With PET-OMat-S (machine-learned potential), we obtain for Zr4NbC4 [I4/m, no. 87] an average volume per atom of 14 Å³/atom.

With DFT (PBEsol), we obtain for Pb2CdSnTe4 [R3m, no. 160] (uniaxial strain ε = -0.5% along [0001]) an average volume per atom of 31 Å³/atom.